First-principles data

When the Mg_Si–N_O complex in low quartz (SiO2) (charge +1, spin 1, about C1 symmetry, nucleus: O with 2 Si at 1.60 to 1.64 Å, 2.82 Å from the atom with the most spin) is calculated with HSE06, the local p-channel spin population (PAW-sphere projection) is 0.006 electrons. When the N_O–V_O complex in monoclinic HfO2 (charge 0, spin 1/2, on the O site with 4 Hf at a mean 2.20 Å and the O site with 3 Hf at a mean 2.08 Å, about C1 symmetry, nucleus: O with 4 Hf at 2.15 to 2.28 Å, 6.05 Å from the atom with the most spin) is calculated with HSE06, the local p-channel spin population (PAW-sphere projection) is 0.004 electrons.